Calculated properties

Calculations on a (100)-oriented C6O3N6 surface [P212121, no. 19] with r2SCAN+rVV10 (remark: perhaps lowered by a distortion) yield a surface formation energy of 0.07 J/m2.